Computed values

1. rocksalt NZr in Fm-3m, cubic, -1% biaxial strain in the (001) plane: r2SCAN electronic density of states near the Fermi level (within about 0.2 eV) 0.322 states/eV per atom, mean Fermi speed 10.45 10⁵ m/s, E<sub>strain</sub> 5.011 meV per atom, average in-plane stress (tensile positive) -6.568 GPa
2. Cu: PBEsol electronic density of states near the Fermi level (within about 0.2 eV) 0.299 states/eV per atom, mean Fermi speed 10.85 10⁵ m/s, arithmetic mean of the Voigt and Reuss shear moduli 60.45 GPa, Young's modulus (Voigt–Reuss–Hill average) 161.9 GPa, isotropic Poisson ratio (VRH) 0.339, longitudinal wave velocity of the polycrystalline aggregate 5.164 km/s [experiment: shear modulus 48 GPa (bulk), Young's modulus 124 GPa (wire), Poisson's ratio 0.343 (rolled), longitudinal speed of sound 5.01 km/s (298 K)]
3. AgGaOSe in Pmm2, orthorhombic, at 2 GPa: r2SCAN+D4 electronic density of states near the Fermi level (within about 0.2 eV) 0.304 states/eV per atom, mean Fermi speed 6.491 10⁵ m/s
4. PtNiTe2 in R3m, +2.25% biaxial strain in the (0001) plane: r2SCAN+rVV10 electronic density of states near the Fermi level (within about 0.2 eV) 0.509 states/eV per atom, mean Fermi speed 7.082 10⁵ m/s
5. NbRuCo in Imma: PBE electronic density of states near the Fermi level (within about 0.2 eV) 1.353 states/eV per atom
6. C15 CaPd<sub>2</sub>: PBE electronic density of states near the Fermi level (within about 0.2 eV) 0.557 states/eV per atom
7. Ag<sub>6</sub>InSn in P4/mmm, tetragonal: LDA electronic density of states near the Fermi level (within about 0.2 eV) 0.309 states/eV per atom
8. MnS in P6<sub>3</sub>/mmc, hexagonal: LDA (remark: doubtful) electronic density of states near the Fermi level (within about 0.2 eV) 0.046 states/eV per atom
9. C15 Al<sub>2</sub>Sc in Fd-3m, cubic, +4.5% biaxial strain in the (001) plane, other dimensions held: WC electronic density of states near the Fermi level (within about 0.2 eV) 0.642 states/eV per atom, E<sub>strain</sub> 47.55 meV per atom, average in-plane stress (tensile positive) 8.448 GPa
10. N<sub>3</sub>NbTa<sub>5</sub> in Cm, monoclinic, +2% biaxial strain in the (001) plane: PBE electronic density of states near the Fermi level (within about 0.2 eV) 0.358 states/eV per atom, E<sub>strain</sub> 15.63 meV per atom, average in-plane stress (tensile positive) 9.025 GPa
11. La<sub>2</sub>Pd<sub>3</sub>Pt<sub>3</sub> in P-4m2, tetragonal, +2% biaxial strain in the (100) plane: PW91 (remark: doubtful) electronic density of states near the Fermi level (within about 0.2 eV) 0.443 states/eV per atom
12. GaP<sub>2</sub>Sb in P-4m2, tetragonal: WC+SOC electronic density of states near the Fermi level (within about 0.2 eV) 0.463 states/eV per atom, mean Fermi speed 5.264 10⁵ m/s
13. Au7Zn in P2/m, -1.5% uniaxial strain along [010]: PBEsol electronic density of states near the Fermi level (within about 0.2 eV) 0.302 states/eV per atom, E<sub>strain</sub> 1.295 meV per atom, uniaxial tensile stress (negative in compression) -1.405 GPa
14. Ni2Au2In3Sn3 in P3m1: PBEsol electronic density of states near the Fermi level (within about 0.2 eV) 0.330 states/eV per atom
15. AsPt<sub>2</sub>Sb in P-6m2, hexagonal, +2% biaxial strain in the (0001) plane, other dimensions held: r2SCAN (remark: doubtful: the average over energy may be far from the value at the Fermi level itself, and can even change the other way) electronic density of states near the Fermi level (within about 0.2 eV) 0.449 states/eV per atom
16. niccolite (AsNi): PBE electronic density of states near the Fermi level (within about 0.2 eV) 0.565 states/eV per atom, mean Fermi speed 5.408 10⁵ m/s